First-principles data

- orthorhombic Ni5Sb (Cmmm, orthorhombic): DFT (r2SCAN) Vzz(Sb) 1.84 ×10²¹ V/m², asymmetry parameter of the electric field gradient at Sb 0.06, size of the Sb NMR quadrupolar coupling CQ 24.1 MHz, highest Sb NQR frequency 7.23 MHz
- monoclinic TaAl (P2_1/m, monoclinic): DFT (r2SCAN) Vzz(Ta) -19.5 ×10²¹ V/m², asymmetry parameter of the electric field gradient at Ta 0.90, size of the Ta NMR quadrupolar coupling CQ 1496 MHz, highest Ta NQR frequency 293 MHz, Vzz(Al) 1.69 ×10²¹ V/m², asymmetry parameter of the electric field gradient at Al 0.89
- rhombohedral Sr7Y6SF30 (R-3, rhombohedral): DFT (r2SCAN) Vzz(Y) 5.65 ×10²¹ V/m², asymmetry parameter of the electric field gradient at Y 0.26, Vzz(S) 1.26 ×10²¹ V/m², asymmetry parameter of the electric field gradient at S 0.00, size of the S NMR quadrupolar coupling CQ 2.12 MHz, highest S NQR frequency 1.06 MHz
- monoclinic CaBi3O(PO4)3 (P2_1/m, monoclinic): DFT (r2SCAN) Vzz(Ca) -2.75 ×10²¹ V/m², asymmetry parameter of the electric field gradient at Ca 0.87, size of the Ca NMR quadrupolar coupling CQ 2.72 MHz, highest Ca NQR frequency 0.535 MHz
- Zn2SiTe4 (I-42m): r²SCAN+rVV10 Vzz(Te) 39.4 ×10²¹ V/m², asymmetry parameter of the electric field gradient at Te 0.68
- Hg3PF6 (P-31m): DFT (r2SCAN) Vzz(P) -0.14 ×10²¹ V/m², asymmetry parameter of the electric field gradient at P 0.00, Vzz(F) 19.1 ×10²¹ V/m², asymmetry parameter of the electric field gradient at F 0.05
- tetragonal CaCrF4 (I4/mcm, tetragonal): r²SCAN+U Vzz(Ca) 1.36 ×10²¹ V/m², asymmetry parameter of the electric field gradient at Ca 0.00, size of the Ca NMR quadrupolar coupling CQ 1.34 MHz, highest Ca NQR frequency 0.288 MHz, Vzz(Cr) -0.36 ×10²¹ V/m², asymmetry parameter of the electric field gradient at Cr 0.96
- MgInMoF6 (P-31c): r²SCAN+U Vzz(Mg) 0.53 ×10²¹ V/m², asymmetry parameter of the electric field gradient at Mg 0.00, size of the Mg NMR quadrupolar coupling CQ 2.56 MHz, highest Mg NQR frequency 0.767 MHz, Vzz(In) -2.66 ×10²¹ V/m², asymmetry parameter of the electric field gradient at In 0.00
- rhombohedral dimolybdenum nitride (R-3m, rhombohedral): DFT (r2SCAN) Vzz(Mo) -1.87 ×10²¹ V/m², asymmetry parameter of the electric field gradient at Mo 0.00, size of the Mo NMR quadrupolar coupling CQ 0.996 MHz, highest Mo NQR frequency 0.299 MHz, Vzz(N) -0.47 ×10²¹ V/m², asymmetry parameter of the electric field gradient at N 0.00
- monoclinic Ti4Ta2Si3C3 (C2/c, monoclinic): DFT (r2SCAN) Vzz(Ta) 5.89 ×10²¹ V/m², asymmetry parameter of the electric field gradient at Ta 0.29, size of the Ta NMR quadrupolar coupling CQ 451 MHz, highest Ta NQR frequency 95.9 MHz
- hexagonal K2GdF6 (P-62m, hexagonal): DFT (r2SCAN) Vzz(K) 2.40 ×10²¹ V/m², asymmetry parameter of the electric field gradient at K 0.38, size of the K NMR quadrupolar coupling CQ 3.51 MHz, highest K NQR frequency 1.79 MHz, Vzz(Gd) -4.49 ×10²¹ V/m², asymmetry parameter of the electric field gradient at Gd 0.12
- Zn2PdCl6 (C2/c): r²SCAN+rVV10 Vzz(Zn) -4.18 ×10²¹ V/m², asymmetry parameter of the electric field gradient at Zn 0.35, size of the Zn NMR quadrupolar coupling CQ 12.3 MHz, highest Zn NQR frequency 3.62 MHz
- hexagonal BaPtSb (P-6m2, hexagonal): r²SCAN+rVV10 Vzz(Ba) -6.85 ×10²¹ V/m², asymmetry parameter of the electric field gradient at Ba 0.00, size of the Ba NMR quadrupolar coupling CQ 39.1 MHz, highest Ba NQR frequency 19.5 MHz, Vzz(Sb) -14.0 ×10²¹ V/m², asymmetry parameter of the electric field gradient at Sb 0.00
- trigonal Cs3Zn2PaO6 (P-3m1, trigonal): DFT (r2SCAN) Vzz(O) 4.54 ×10²¹ V/m², asymmetry parameter of the electric field gradient at O 0.48, size of the O NMR quadrupolar coupling CQ 2.81 MHz, highest O NQR frequency 0.809 MHz
- orthorhombic CaRhBi3 (Amm2, orthorhombic): r²SCAN+rVV10 Vzz(Ca) -1.08 ×10²¹ V/m², asymmetry parameter of the electric field gradient at Ca 0.55, size of the Ca NMR quadrupolar coupling CQ 1.07 MHz, highest Ca NQR frequency 0.222 MHz, Vzz(Rh) -1.56 ×10²¹ V/m², asymmetry parameter of the electric field gradient at Rh 0.08
- orthorhombic LaRhIr (Imma, orthorhombic): DFT (r2SCAN) Vzz(La) 1.61 ×10²¹ V/m², asymmetry parameter of the electric field gradient at La 0.98, size of the La NMR quadrupolar coupling CQ 8.02 MHz, highest La NQR frequency 1.54 MHz, Vzz(Rh) -9.78 ×10²¹ V/m², asymmetry parameter of the electric field gradient at Rh 0.05